First-principles data

tetragonal AgMg3Sr4 (P4/mmm), (110) facet, 14.3 Å thick film / HSE06 / calculated band gap 0.0 eV
tetragonal CaCu4O4Sr (I-4m2) / PBEsol / calculated band gap 1.5 eV
orthorhombic PdSi3Sr (Fmm2) / HSE06 / calculated band gap 0.0 eV
cubic NbTaVW (F-43m), (110) facet, 6.7 Å thick film / HSE06 / calculated band gap 0.0 eV
trigonal Mg6SSe5 (P31m) / HLE17 / calculated band gap 3.8 eV
Al2PSb (Pmc21), (010) surface, 14.2 Å film / r²SCAN / calculated band gap 0.8 eV
Zr2Pt2Ga (C2/c), (010) surface, 11.2 Å film / HSE06 / calculated band gap 0.0 eV
monoclinic As3BiS6 (P21/m), sheet, 1 ML / r2SCAN+rVV10+SOC / calculated band gap 0.9 eV
orthorhombic Ag3Cu3Sn2 (Pmm2) / HSE06 / calculated band gap 0.0 eV
monoclinic Ag2Ba4Pt (C2/m) / HSE12s / calculated band gap 0.0 eV
ReOF2 (C2/m), sheet, 1 layer / HISS / calculated band gap 0.0 eV
CoC4N2H4Cl2 (Cmmm), sheet, 2 layers / r²SCAN (remark: doubtful: the run may have ended in a false, metastable or unconverged electronic or spin state) / calculated band gap 0.9 eV
InGa3 (I4/mmm) / HISS / calculated band gap 0.0 eV
orthorhombic AgBiF2S (Cmcm), (100) facet, 5.7 Å thick film / HSE06 / calculated band gap 3.7 eV
orthorhombic PdSiTi (Pnma), (010) facet, 7.5 Å thick film / HSE06 / calculated band gap 0.0 eV
trigonal CoNi2Si3V3 (P3m1), (11-20) facet, 3.7 Å thick film / r2SCAN+rVV10 / calculated band gap 0.0 eV